{"compound": "step CH₃CH₂I* → C₂H₅* + I* on hfac-precovered Ru(0001) (1.3 hfac/nm²)", "system": "1.59 nm² cell, hfac: hexafluoroacetylacetonate", "method": "rev-vdW-DF2", "remark": "further bonds break past the saddle", "C-I separation at the saddle point for the dissociating bond [Å]": 2.69, "ν_imag of the transition state (magnitude, slab frozen) [cm^-1]": 66, "net adsorbate charge at the transition state from Bader analysis [e]": 0.12, "ΔE_ZPE‡ for the forward reaction [eV]": -0.10}
{"compound": "CH₃CH₂I(ads) → C₂H₅(ads) + I(ads) on Ir(111) at a CH₂CHCH₂ precoverage of 2.9 nm⁻²", "system": "surface cell area 1.03 nm²", "method": "rev-vdW-DF2", "remark": "the program warned about an electronic state; the layer rearranges into a higher form than its reference, and a lower one may exist", "C-I separation at the saddle point for the dissociating bond [Å]": 2.92, "ν_imag of the transition state (magnitude, slab frozen) [cm^-1]": 256, "net adsorbate charge at the transition state from Bader analysis [e]": 0.08, "ΔE_ZPE‡ for the forward reaction [eV]": -0.08}